Calculated properties

Calculations on NaHS (I4/m) (+1.2% biaxial strain in the (001) plane) with GW (G0W0 from r²SCAN) yield a computed band gap of 5.0 eV.
Calculations on tetragonal RuNiCaGe$_{2}$ (I-4m2) with DFT (PBEsol) (remark: without LO-TO splitting) yield a top optical phonon of 294 cm-1.
With DFT-LDA, we obtain for Co3PtN (Pm-3m) (+1% biaxial strain in the (001) plane) a net moment of 1.0 μB/atom.
With r²SCAN+D3(BJ), we obtain for MgGeP2O8 (C2/m) (-2% uniaxial strain along [001]) an energy relative to the unstrained cell of 1.703 meV/atom and a uniaxial stress, positive in tension of -2.703 GPa.
Calculations on tetragonal SnSi$_{3}$ (P-4m2) (pressurized to 2 GPa) with PBEsol+SOC yield a computed band gap of 0.0 eV.
With MACE-MPA-0 (machine-learned potential), we obtain for SrIrCuZn (R3m) (remark: without LO-TO splitting) a top optical phonon of 208 cm-1.
With PET-OMAD-S (machine-learned potential), we obtain for triclinic Ga$_{4}$InAlP$_{4}$Sb$_{2}$ (P1) a bulk modulus of 65 GPa.
With DFT (PBEsol), we obtain for orthorhombic Pd$_{3}$PtTi$_{2}$ (Pmm2) a volume of 15 Å³/atom.
Calculations on Ca2RhNi2 (Immm) with r2SCAN meta-GGA yield an energy of formation of -0.2 eV/atom.
With vdW-DF2, we obtain for orthorhombic Au$_{3}$SF$_{2}$ (Immm) (remark: without LO-TO splitting) a top optical phonon of 234 cm-1.
Calculations on WCuAl (Fmmm) with SevenNet-0 (machine-learned potential) (remark: doubtful: it relaxed to a cell whose proportions differ from the given one's by over 8%) yield a bulk modulus of 191 GPa.
Calculations on rhombohedral BiNaS$_{2}$ (R-3m) with HSE06 hybrid DFT yield a volume of 24 Å³/atom.
As measured, unstrained FeSi2 (tetragonal, P4/mmm) has a = 2.687, c = 5.127 Å and a density of 4.74 g/cm³ (298 K). Calculations on linzhiite (FeSi$_{2}$) (-2% [001] uniaxial strain) with r2SCAN meta-GGA yield a lattice constant a of 2.692 Å, a lattice constant c of 5.006 Å, a density of 5.126 g/cm³, a mean distance to the nearest neighbour of 2.310 Å, a shortest distance from Fe to its first shell of neighbours of 2.336 Å and a longest distance from Fe to its first shell of neighbours of 2.336 Å.
Calculations on trigonal Al$_{2}$BAs$_{3}$ (P3m1) (under biaxial strain of +3% in the (0001) plane, other dimensions fixed) with B3PW91 yield a computed smallest direct gap of 1.342 eV.
With r2SCAN meta-GGA, we obtain for tetragonal MgBeGe$_{2}$As$_{4}$ (I-42m) a density of 4.499 g/cm³, a mean distance to the nearest neighbour of 2.344 Å, a lattice constant a of 5.627 Å, a lattice constant c of 11.15 Å and a mean distance from the Mg site to its 4 nearest neighbours of 2.541 Å.
Calculations on tetragonal SnCd$_{2}$SiN$_{4}$ (I-4) with DFT (PBEsol) yield a lowest optical phonon at the zone centre (negative if imaginary) of 110.5 cm⁻¹.
With DFT-LDA, we obtain for cubic GaCa$_{3}$O (Pm-3m) ((001) biaxial strain, ε = -0.8%) (remark: without LO-TO splitting) a top optical phonon of 355 cm-1.
With r²SCAN+D3(BJ), we obtain for LaY3O4Br2I2 (I4mm) an energy of formation of -3.3 eV/atom.
Calculations on rhombohedral VTi$_{2}$WC$_{4}$ (R3m) with HSE06 hybrid DFT (remark: doubtful: it includes the strain energy of another functional's geometry) yield an energy of formation of -0.6 eV/atom.
With r2SCAN meta-GGA, we obtain for rhombohedral Hg$_{4}$SSe$_{3}$ (R3m) (at the lattice parameters of Cd$_{4}$SSe$_{3}$) a mean distance to the nearest neighbour of 2.613 Å and a mean distance from the Hg site to its 4 nearest neighbours of 2.629 Å.
With TM, we obtain for Na2LiTaS4 (P-42m) a volume of 35 Å³/atom.
With DFT (PBEsol), we obtain for rhombohedral CoTlF$_{6}$ (R-3) an energy of formation of -1.7 eV/atom.
Calculations on orthorhombic LaSbS$_{2}$F$_{2}$ (Pmn2$_{1}$) ((001) biaxial strain, ε = +2.25%) with r2SCAN meta-GGA yield an energy relative to the unstrained cell of 6.406 meV/atom and a mean in-plane stress, positive in tension of 2.212 GPa.
Calculations on trigonal CdAgLaSb$_{2}$ (P3m1) with DFT (PBEsol) yield a lowest optical phonon at the zone centre (negative if imaginary) of 41.85 cm⁻¹.